{"formula": "TlMg2OsO6", "sg": "C2", "case": "transition: Néel", "xc": "r2SCAN linear response", "mean-field Néel temperature T_N from linear-response theory [K]": 268, "Weiss temperature from linear-response exchange parameters [K]": -395, "linear-response magnon bandwidth W [meV]": 60, "magnon velocity from linear response [km/s]": 39.2}
{"formula": "Ti2GeO2", "sg": "P6_3/m", "xc": "r²SCAN", "ΔEf [eV atom⁻¹]": -2.12}
{"formula": "Mn2N3", "sg": "P-3m1", "xc": "r²SCAN", "G-modulus [GPa]": 24, "E [GPa]": 64}
{"formula": "Ge2S4F", "sg": "P2_1/c", "xc": "r2SCAN+rVV10", "ΔEf [eV atom⁻¹]": -0.74}
{"formula": "K2La4Al3Nb2WO18", "sg": "P-3", "xc": "HSE", "calculated smallest direct gap [eV]": 1.24, "calculated density [g/cm^3]": 6.41, "E_hull (compound itself excluded from the hull) [meV atom⁻¹]": 70}
{"formula": "CaRu2Se5", "sg": "Pca2_1", "xc": "r²SCAN", "net magnetic moment μ [μB per atom]": 0.00}
{"formula": "Bi4Te5", "sg": "C2/m", "xc": "r2SCAN+rVV10", "atomic volume [Å^3/atom]": 35.0}
{"formula": "Ni3GaAs3", "sg": "Pmn2_1", "xc": "r2SCAN+rVV10", "ΔEf [eV atom⁻¹]": -0.28}
{"formula": "Zr3O5(O2)", "sg": "P2_1/c", "xc": "r2SCAN+rVV10", "atomic volume [Å^3/atom]": 11.2}
{"formula": "Mn2ZnAs2", "sg": "Ibam", "xc": "r²SCAN", "calculated energy gap [eV]": 0.57}
{"formula": "MnAl3N4", "sg": "P3m1", "xc": "r²SCAN", "calculated density [g/cm^3]": 3.73, "E_hull (compound itself excluded from the hull) [meV atom⁻¹]": 89, "cohesive energy per atom [eV atom⁻¹]": 5.43, "DOS(EF) [per eV per atom]": 0.19}
{"formula": "Bi2NiTcO6", "sg": "R3", "xc": "r2SCAN+rVV10", "calculated density [g/cm^3]": 9.01, "E_hull (compound itself excluded from the hull) [meV atom⁻¹]": 28, "cohesive energy per atom [eV atom⁻¹]": 4.79}